First-principles data

[DFT (PBEsol)] AlGa₂ZnBa (space group I4̄m2), +1% uniaxial strain along [001]: N(E) within ~0.2 eV of E_F = 0.321 states/eV per atom, energy relative to the unstrained structure = 0.452 meV/atom, uniaxial tensile stress (negative in compression) = 0.669 GPa
[DFT (PBEsol)] Cr₂CaAs₂ (space group P3̄m1) (remark: not the ground state; without LO-TO splitting): ω_max(Γ) = 257 cm^-1
[hybrid DFT (HSE06)] La2CuSi3 (space group P-6m2) (remark: doubtful: it includes the strain energy of another functional's geometry): formation energy per atom = -0.7 eV/atom
[DFT (r2SCAN)] Ag2HgSiSe4 (space group I-42m), +2.25% shear strain between [110] and [001]: lowest optical phonon frequency at Γ (imaginary shown as negative) = 15.31 cm^-1
[r²SCAN+rVV10] ZrSe₂Br₂ (space group C2/m), -2.4% biaxial strain in the (001) plane: theoretical bandgap energy = 1.5 eV
[DFT (r2SCAN)] CuHg2GaTeS3 (space group P1): average nearest-neighbor distance around S (CN = 4) = 2.459 Å
[CAM-B3LYP] Ta₂BaAs₂O₁₁ (space group R3̄m), -1.2% biaxial strain in the (11-20) plane: theoretical direct gap E_g,dir = 7.606 eV
[DFT (r2SCAN)] Si₃CGe₂ (space group I4̄m2): length of lattice vector a = 3.623 Å, lattice parameter c = 15.62 Å, crystal density = 3.913 g cm⁻³, mean distance to the closest neighbouring atom = 2.193 Å
[optB88-vdW] Mo₂VTa₂ (space group R3̄m): N(E) within ~0.2 eV of E_F = 0.835 states/eV per atom
[DFT (PBEsol)] Ca2MgNP (space group P4/mmm): formation energy per atom = -1.0 eV/atom
[PET-OMAD-S (machine-learned potential)] Sn₅S₄Se (space group I4/mmm): G_Hill = 22.75 GPa, Young's modulus E in the Hill approximation = 60.19 GPa, elastic stiffness c11 = 90.09 GPa, elastic stiffness c12 = 67.93 GPa, elastic stiffness c13 = 12.97 GPa, elastic stiffness c33 = 141.3 GPa
[DFT (r2SCAN)] Cs₃TeO₄F (space group P4̄3m): lowest optical phonon frequency at Γ (imaginary shown as negative) = 23.33 cm^-1
[hybrid DFT (HSE06)] CdCa₂O₃ (space group P3̄m1): theoretical bandgap energy = 3.9 eV
[LAK] Ru₂YSrGe₂ (space group P4mm): formation energy per atom = -0.6 eV/atom
[HSEsol] AlAu₂Hf (space group P6₃/mmc): atomic volume = 18 Å^3/atom
[WC] Zn₂AuBa (space group R3̄m), on the lattice of BaPdZn2: N(E) within ~0.2 eV of E_F = 0.690 states/eV per atom, ⟨v_F⟩ = 5.123 10⁵ m/s